Computed values

Ca2P2F13Cl (P-1, triclinic)
functional: PBEsol, at the excited state's structure
E_CBM − E(Ce³⁺ 5d): 1.74 eV

Sr(H2PO2)2 (C2/c)
functional: PBEsol, at the excited state's structure
E_CBM − E(Ce³⁺ 5d): 0.99 eV

hurlbutite (CaBe2P2O8)
functional: PBEsol, at the excited state's structure
E_CBM − E(Ce³⁺ 5d): 2.03 eV

YNaSi2N4 (I-4, tetragonal)
functional: PBEsol, at the excited state's structure
E_CBM − E(Ce³⁺ 5d): 0.87 eV